Calculated properties

Calculations on gaseous ScCl3(OMe2)⁻ (doublet, anion of: trichloro(dimethyl ether)scandium) with ωB97X-D3(BJ) yield a Hirshfeld spin population on the dimethyl ether ligand of 0.06.